Simulation summary

Formula, Symmetry, Case, Theory, Remark, Surface formation energy [J m⁻²]
RbLi(NO3)2, P21, (10-1) surface, r²SCAN, -, 0.06
(130)-oriented V2SiO4 surface, "Imma, orthorhombic", -, r²SCAN, may be polar, 1.55
(10-12)-oriented BeTaB surface, "P63/mmc, hexagonal", -, r²SCAN, -, 3.43
(100)-oriented PtMgTe surface, "F-43m, cubic", -, r2SCAN+rVV10, -, 0.93